Task: estimate the ωB97X-D3(BJ) result for the transition state of the gas-phase protolysis MoH2Cp2 + CH3CH2OH → MoH(CH3CH2O)Cp2 + H2 (singlet path).
Answer: H–H distance of the bond being formed 0.96 Å and Mayer BO (H-H, forming) 0.58